Calculated properties

a single Au adatom on Ru(0001) | transition-state theory on r²SCAN+rVV10 (remark: this method missed its lab check on barriers; the program warned about an electronic state; only a scale, as the barrier is under 3 kT) | rate per path of hopping in the easiest direction (250 °C): 8.8e+10 s⁻¹ | rate per path of hopping in the easiest direction (400 °C): 1.5e+11 s⁻¹
Si36N22C28H54 model of a-SiCN:H at 39 at% H, reaction Si-CH3 + HBr → Si-Br + CH4 of one molecule with one Si-CH3 bond, at one 1.86 Å bond picked as typical, with the attacked Si bonded to 2 N and 2 C, and the leaving C to 3 H and 1 Si at angles of 110°, 110° and 113° to the bond | transition-state theory on r²SCAN+rVV10 (remark: not checked against measurements; the glass is a bond-switching model; the highest of 2 saddles; no tunnelling or back reaction) | log10 of the prefactor in s⁻¹ (including the zero-point term, 25 °C): 12.9 | log10 of the rate constant in s⁻¹ (once the molecule is beside the bond, 400 °C): 4.4 | log10 of the rate per bond in s⁻¹ (in equilibrium with the gas at 1 bar, 400 °C): -2.0 | log10 of the prefactor in s⁻¹ (including the zero-point term, 400 °C): 12.7 | log10 of the rate constant in s⁻¹ (once the molecule is beside the bond, 900 °C): 7.9 | log10 of the rate per bond in s⁻¹ (in equilibrium with the gas at 1 bar, 900 °C): 1.3
HfO2 [Pca21], Ta on Hf's site, net spin 1 μB at charge -4 and 0 μB at charge -5 | r2SCAN meta-GGA (remark: an unsure charge correction; such values missed their lab check) | emission width at 0 K (hole capture at charge -5): 0.44 eV
ScRh3 [Pm-3m] | RPBE + Boltzmann transport with electron-phonon scattering (remark: the same calculation in r2SCAN missed its lab check) | phonon-limited resistivity at 295 K: 16.2 μΩ cm | electron mean free path at 295 K, as ρλ over the phonon-limited resistivity: 4.69 nm
SiC [P63mc], Ti on Si's site at the quadruple Shockley stacking fault (4,4) on (0001), 4H polytype, Zhdanov numbers counted towards the Si face, charge 0 | r²SCAN (VASP) | relaxation volume (far from the fault): 5.4 Å³
TiCl4 adsorbed on hydroxylated MgO(111), with 13.1 bridging OH per nm², coverage 1.09 per nm², intact | r²SCAN+rVV10 (remark: a bond of the surface opens) | deformation energy of the surface: 4.05 eV | deformation energy of the adsorbate: 3.12 eV | interaction energy of the deformed adsorbate and surface: -9.07 eV | nonlocal dispersion term of the adsorption energy: -0.47 eV | zero-point energy change on adsorption: 0.03 eV | highest harmonic wavenumber of the adsorbate: 785 cm-1
C40 TaSi2(0001) / 7 atomic planes of N-terminated rock-salt TiN(111) / C40 TaSi2(0001) junction, listed from the bottom up, matched at 3:7:3 surface cells, strained by up to 3%, each crystal's close-packed rows turned from the last one's by 17° then 17° | PBEsol + Landauer transport (remark: the same calculation in r2SCAN missed its lab check on sharp joins of pure metals; an idealized interface) | specific resistance: 5.73 fΩ m² | mean electron reflection probability: 67.1 % | Landauer conductance per area: 0.1172 ×10¹⁵ S/m²
Y2AlGe3 [Pnma], r2SCAN structure, axes b < a < c | DFT (PBEsol) | product ρλ of resistivity and mean free path (constant mean free path, along a): 15.6 ×10⁻¹⁶ Ω m² | product ρλ of resistivity and mean free path (constant mean free path, along b): 39.1 ×10⁻¹⁶ Ω m² | product ρλ of resistivity and mean free path (constant mean free path, along c): 50.3 ×10⁻¹⁶ Ω m² | product ρλ of resistivity and mean free path (constant mean free path, from the conductivity's mean over directions): 27.4 ×10⁻¹⁶ Ω m²
aqueous conversion of [CrO2F2] (tetrahedral, singlet) to [CrO2F2(H2O)] (square pyramidal, singlet), balanced by liquid water | LC-ωPBE-D3(BJ)/SMD//B3LYP-D4 with no outer waters (remark: not checked against measurements) | standard Gibbs energy change at 25 °C: 20.9 kJ/mol
α-quartz germanium dioxide, interstitial H atom (H_{i}), charge 0, spin 1/2, about C1 symmetry, nucleus: O with 2 Ge at 1.73 to 1.79 Å, 1.79 Å from the atom with the most spin | PBEsol on HSE06 geometries (remark: this charge is never the stable one) | isotropic ¹⁷O hyperfine coupling a: -117 MHz | axial ¹⁷O hyperfine coupling b (A∥ = a + 2b): -5.84 MHz | quadrupole coupling eQVzz/h of ¹⁷O: -8.03 MHz | net spin on the atom (in its Voronoi cell): 0.051 electrons
YSi [Cmcm], Y on Si's site paired with one Si vacancy | r2SCAN meta-GGA (remark: this method missed its lab check on diffusion in compounds; uses lower magnetic states in which it wasn't relaxed) | effective formation energy (stoichiometric crystal at 300 °C): 5.24 eV
Σ7 (21-30)[0001] symmetric tilt grain boundary in hcp Zr | r2SCAN meta-GGA (remark: not checked against measurements; r2SCAN puts another bulk phase lower; a lower structure may exist; may depend on the cell's size) | work of separation to the crystal's plain, relaxed faces: 3.12 J/m²